{"formula": "Hf₂Te₃", "sg": "R3̄", "case": "neutral interstitial nitrogen (Nᵢ), cell size N_atoms = 30", "xc": "GGA-PBEsol", "density of states within about 0.4 eV of the Fermi energy [states/eV per atom]": 0.442}
{"formula": "Ta₂NiPd₁₁Al₂", "sg": "I4/mmm", "xc": "r²SCAN", "mass density [g/cm3]": 11.66, "mean distance to the closest neighbouring atom [Å]": 2.718, "cell length a [Å]": 5.494, "unit cell dimension c [Å]": 15.53, "mean nearest-neighbour (NN) distance of palladium for a coordination number of 12 [Å]": 2.749, "mean nearest-neighbour (NN) distance of nickel for a coordination number of 12 [Å]": 2.718}
{"formula": "cesium borohydride (CsBH₄)", "sg": "F4̄3m", "case": "(001) slab, 14.4 Å thick film", "xc": "rev-vdW-DF2", "E_surf [J/m²]": 0.15}
{"formula": "double perovskite Ba₂CoWO₆", "case": "chromium at the cobalt position (Cr_Co), substituted fraction x = 1/4", "xc": "r²SCAN", "cell length a [Å]": 8.080, "average bond length at the dopant site (6 nearest neighbors) [Å]": 2.045, "relative variation of the volume per atom [%]": -0.337}